{"compound": "PbSbO2Br", "space_group": "#107", "system": "neutral V_Sb, 25-site supercell", "method": "PBE", "mean outward displacement of first-shell atoms from the defect site [Å]": 0.436, "maximum atomic displacement in the host lattice [Å]": 0.445}
{"compound": "ordered Ga0.5Al0.5P", "space_group": "#160", "system": "neutral Al_P (next to 1 Al and 3 Ga), 28-site supercell", "method": "PBE", "mean outward displacement of first-shell atoms from the defect site [Å]": 0.121, "maximum atomic displacement in the host lattice [Å]": 0.187}
{"compound": "wurtzite magnesium telluride", "system": "neutral V_Te, -0.5% biaxial strain in the (0001) plane, 36-atom supercell", "method": "PBE", "mean outward displacement of first-shell atoms from the defect site [Å]": -0.374, "maximum atomic displacement in the host lattice [Å]": 0.482}
{"compound": "ordered KTa0.5Nb0.5O3", "space_group": "#123", "system": "neutral Nb_Ta, 40-site supercell", "method": "PBEsol", "mean outward displacement of first-shell atoms from the defect site [Å]": -0.002, "maximum atomic displacement in the host lattice [Å]": 0.005}
{"compound": "Si2CGe", "space_group": "#160", "system": "neutral Ge_Si (site 3 of 4), 32-site supercell", "method": "PBE+D3(BJ)", "mean outward displacement of first-shell atoms from the defect site [Å]": 0.063, "maximum atomic displacement in the host lattice [Å]": 0.063}
{"compound": "RbFeTe2", "space_group": "#15", "system": "neutral V_Te, 32-site supercell", "method": "PBE", "mean outward displacement of first-shell atoms from the defect site [Å]": 0.478, "maximum atomic displacement in the host lattice [Å]": 0.491}
{"compound": "cesium calcium hydride", "space_group": "#166", "system": "neutral V_Cs, (111) biaxial strain ε = -1% (indexed on the ordered crystal's axes), 45 atoms per cell", "method": "LDA", "mean outward displacement of first-shell atoms from the defect site [Å]": 0.159, "maximum atomic displacement in the host lattice [Å]": 0.174}
{"compound": "PdAl2", "space_group": "#225", "system": "neutral V_Al, 48-site supercell", "method": "r2SCAN", "mean outward displacement of first-shell atoms from the defect site [Å]": -0.124, "maximum atomic displacement in the host lattice [Å]": 0.125}